Computed values

We ran DFT-HSE06 on La₂FeGaO₆ (P2₁/c, #14) and found that its calculated band gap is 3.45 eV.
We ran r2SCAN+U+rVV10 on LiCa₂Mg₁₂Ni₄AlO₂₀ (P1̄, #2) and found that its energy of formation is -2.67 eV/atom.
When the Li₂Fe₃Ni₁₈B₆(0001) surface (R3̄m, #166) is calculated with DFT-r2SCAN, the adsorption energy of whole H2O in r2SCAN is -0.63 eV.
We ran r2SCAN+rVV10 on InGaTe2 (P63mc) and found that its energy of formation is -0.40 eV/atom.